{"formula": "CFeO₆SeTl", "sg": "#146", "xc": "r2SCAN+U+rVV10", "stabilisation energy of spiral magnetic order with respect to the lowest-energy collinear order [meV per magnetic atom]": 2.5, "spin-spiral rotation angle per unit length [° per nm]": 228, "real-space periodicity of the spiral magnetic order [Å]": 16, "deviation from collinearity of the nearest mutually rotated spins in the spin spiral [deg]": 60}
{"formula": "NiP₂S₆Zn", "sg": "#9", "xc": "r2SCAN+rVV10", "stabilisation energy of spiral magnetic order with respect to the lowest-energy collinear order [meV per magnetic atom]": 0.0, "spin-spiral rotation angle per unit length [° per nm]": 0, "deviation from collinearity of the nearest mutually rotated spins in the spin spiral [deg]": 0.00, "proportion of the spin-twist energy penalty cancelled by competing interactions [%]": 45}
{"formula": "Cl₃Cr₃Ge₂O₇", "sg": "#160", "xc": "r2SCAN+U+rVV10", "stabilisation energy of spiral magnetic order with respect to the lowest-energy collinear order [meV per magnetic atom]": 2.2, "spin-spiral rotation angle per unit length [° per nm]": 418, "real-space periodicity of the spiral magnetic order [Å]": 9, "deviation from collinearity of the nearest mutually rotated spins in the spin spiral [deg]": 60}